{"formula": "thermal ALD of Ru on Ru(0001) from Ru(dmbd)(CO)3, then H2O", "case": "doses: 10 Pa for 2 s then 100 Pa for 10 s, with 5 s purges, dmbd: 2,3-dimethylbutadiene", "xc": "a mean-field microkinetic model on RPBE//rev-vdW-DF2 (worse than guessing on published processes)", "remark": "this model missed its lab check; the model has no sink for the precursor's carbon, so any that stays limits growth", "lower bound of the atomic layer deposition temperature window, scanned over 50–400 °C [°C]": 375}